Simulation summary

reaction MoCp(CO)2(NO)* → Mo(CO)2(NO)* + (Cp)* on Mo(110) precovered with 1.7 (Cp) per nm², A = 1.75 nm² by harmonic transition-state theory on optB88-vdW//rev-vdW-DF2 (remark: the same calculation in rev-vdW-DF2 missed its lab check on clean surfaces' barriers; the barrier may be too high, as the path starts above the reactants' lowest state; may be too fast, as any rise to the separated fragments isn't counted) → log₁₀ of the reaction probability per gas-surface collision at 300 °C, without blocking by the layer 0.0